Calculated properties

1. homogeneous gas-phase protolytic reaction between Rh(NH2)Cl2 and NH3 producing Rh(NH2)2Cl and HCl: collision-limit rate theory on ωB97M-V//ωB97X-D3(BJ) (remark: this method missed its lab check on rates; no saddle was found, and the real rate may be far lower; needs a change of spin, so may be far slower; the pair may be trapped as a complex; a second search found a slower path, over a saddle) log10 of an upper bound on the reaction probability per collision (100 °C, singlet path, high-pressure limit) -7.2, log10 of an upper bound on the reaction probability per collision (200 °C, singlet path, high-pressure limit) -5.9, log10 of an upper bound on the reaction probability per collision (300 °C, singlet path, high-pressure limit) -5.0, log10 of an upper bound on the reaction probability per collision (400 °C, singlet path, high-pressure limit) -4.4
2. gas-phase proton-transfer ligand exchange between CoCl2 and (CH3)3CNH2 forming Co((CH3)3CNH)Cl + HCl: collision-limit rate theory on ωB97M-V//ωB97X-D3(BJ) (remark: this method missed its lab check on rates; no saddle was found, and the real rate may be far lower; the pair may be trapped as a complex) log10 of an upper limit on the reaction probability per collision at 100 °C in the high-pressure limit -11.8, log10 of an upper limit on the reaction probability per collision at 200 °C in the high-pressure limit -9.4, log10 of an upper limit on the reaction probability per collision at 300 °C in the high-pressure limit -7.8, log10 of an upper limit on the reaction probability per collision at 400 °C in the high-pressure limit -6.7